Calculated properties

Crystal; System; Functional; Remark; Average length of the bonds to beryllium [angstrom]; min. Be bond length [angstrom]; Effective co-ordination number of beryllium; Largest deviation of Be from its ideal lattice site [angstrom]; Average length of the bonds to magnesium [angstrom]; min. Mg bond length [angstrom]
Be-doped rock-salt MgO (12 Be replacing Mg in 16 formula units); lowest arrangement found, stress-free, space group C2/m; r²SCAN+rVV10; "not checked against measurements; the rock-salt cell is probably only metastable; the structure is a saddle, not a minimum"; 1.743; 1.605; 4.3; 0.48; 2.022; 1.958